Simulation summary

A Zn_{Al}-Mg_{Al} pair in alpha-Al2O3 (charge +1, spin 3/2, about C1 symmetry, nucleus: O with 3 Al at 1.84 to 1.96 Å and 1 Zn at 1.93 Å, 6.58 Å from the atom with the most spin) was studied in HSE06 hybrid DFT, where its ¹⁷O A-tensor eigenvalue of smallest magnitude equals 0.79 MHz, its ¹⁷O A-tensor eigenvalue of intermediate magnitude equals 1.27 MHz, its oxygen-17 hyperfine interaction tensor eigenvalue farthest from zero equals -28.5 MHz and its core contribution to the ¹⁷O Fermi contact term equals 8.28 MHz.